Simulation summary

compound	system	method	remark	highest occupied state of the slab's upper half relative to the vacuum level [eV]	E_LUMO − E_vac for the upper half of the slab [eV]
initially bare m-ZrO₂(-111) after adsorption of 10.5 HBr/nm²	surface unit cell of 1.33 nm²	HSE06//r²SCAN+rVV10	a rebuilt layer, which a real surface needn't reach	-6.58	-3.24